DFT results

Formula & Space group & System & measured & Functional & Remark & Result \\
\hline
GaInCu$_2$O$_4$ & C2/m, monoclinic & at 7.5 GPa & - & AM05 & - & computed VBM–CBM gap 0.75 eV \\
VAgKO$_3$ & Cmcm, orthorhombic & - & - & r2SCAN meta-GGA & - & magnetic moment 0.17 Bohr magnetons per atom \\
In4TeSeS2 & P3m1 & - & - & PBE+D3(BJ) & - & E$_f$ -0.46 eV per atom \\
MnFe2Pt4Ni5 & Pmm2 & -1% biaxial strain in the (100) plane & - & DFT-LDA & - & mean atomic volume 12.0 Å³ per atom \\
Na$_2$K$_2$H$_4$SeS$_3$ & Cm, monoclinic & sheared by +4.5% between the [100] and [010] axes & - & DFT-LDA & - & computed VBM–CBM gap 2.49 eV \\
Ge9Si5 & R3m & -0.8% biaxial strain in the (0001) plane & - & GGA-PBE & - & computed minimum direct band gap 0.601 eV \\
LiInO2 & I41/amd & -1% uniaxial strain along [001] & - & GGA-PBEsol & - & minimum optical phonon frequency ω$_{min}$ at the Γ point (imaginary modes negative) 132.7 cm⁻¹ \\
Sb2Sr2MgFe2O8 & I4/mmm & - & - & r2SCAN+rVV10 & - & magnetic moment 0.44 Bohr magnetons per atom \\
NiCoSi$_2$ & Pmn2$_1$, orthorhombic & +1% equibiaxial strain in (001) & - & GGA-PBEsol & - & longest Co bond length in the first coordination shell 2.708 angstrom; (001) out-of-plane strain -0.890 % \\
Al4PAs2Sb & R3m & - & - & B3LYP & - & computed minimum direct band gap 1.983 eV \\
VTi$_2$ZrSi$_4$ & Pmmm, orthorhombic & at 12 GPa & - & DFT-LDA & - & computed VBM–CBM gap 0.00 eV \\
Zr$_2$SrBaO$_6$ & Fm-3m, cubic & -1.6% equibiaxial strain in (001) & - & DFT-LDA & - & computed VBM–CBM gap 3.23 eV \\
ilmenite cadmium metatitanate & - & -2% equibiaxial strain in (0001) & - & GGA-PBEsol & - & (0001) out-of-plane strain 2.100 % \\
GeSe & - & sheet & - & GGA-PBE & - & E$_{vac}$ − E$_{CBM}$ 3.39 eV \\
GeSb2Se2Te2 & - & sheet & - & DFT-LDA & doubtful & ionisation energy 4.69 eV \\
Cu$_7$InO$_4$ & P2/m, monoclinic & +3% equibiaxial strain in (100) & - & GGA-PBE & - & lattice parameter along the a axis 4.207 angstrom; b-axis length 6.118 angstrom; c-axis length 7.037 angstrom; ρ$_{calc}$ 5.812 g cm⁻³; average nearest-neighbor distance 1.929 angstrom; min. Cu–1NN distance 1.858 angstrom \\
Pt$_2$Ni$_2$GeSi$_3$ & Pm, monoclinic & uniaxial strain ∥ [010]: +0.8% & - & GGA-PBE & - & computed VBM–CBM gap 0.00 eV \\
In5GaN6 & Pmm2 & +4.5% biaxial strain in the (001) plane & - & GGA-PBE & - & longest N bond length in the first coordination shell 2.228 angstrom; (001) out-of-plane strain -6.028 % \\
1T-vanadium(IV) selenide & P-3m1, trigonal & - & - & rVV10 & - & N(E) within ~0.2 eV of E$_F$ 0.533 states/eV per atom; average v$_F$ 2.812 10⁵ m/s; spin polarisation of the electronic states near the Fermi level 7.64 %; largest local magnetic moment (spin contribution) 0.790 Bohr magnetons \\
ordered CdS$_{0.8}$Te$_{0.2}$ & R-3m, rhombohedral & - & CdS0.8Te0.2 (alloy): optical gap 2.0 eV (film, direct allowed transition, Tauc plot) & LDA (VWN) & - & computed VBM–CBM gap 0.00 eV \\
Sc2InAlO6 & R3 & - & - & AM05 & - & mean atomic volume 11.1 Å³ per atom \\
Na$_6$SbBi & P-6m2, hexagonal & - & - & r2SCAN meta-GGA & - & direction-averaged hole mass m$_h$ (harmonic mean) 0.217 m_e; G$_{VRH}$ 13.23 GPa; isotropic Young's modulus in the Voigt–Reuss–Hill (VRH) scheme 32.53 GPa; elastic stiffness coefficient c$_{11}$ 43.93 GPa; elastic stiffness coefficient c$_{12}$ 14.25 GPa \\
hexagonal gadolinium sesquioxide & - & - & - & DFT-LDA & - & magnetic moment 2.80 Bohr magnetons per atom \\
ordered W$_{0.5}$Mo$_{0.5}$O$_2$ & - & two-dimensional crystal & - & PBE0@PBE & - & computed VBM–CBM gap 2.57 eV \\